First-principles data

With r²SCAN+U, we obtain for a randomly mixed alloy of LaV$_{x}$Fe$_{1-x}$O$_{3}$ (x = 0.25) (space group Pnma) a volume of 12.2 Å³ per atom.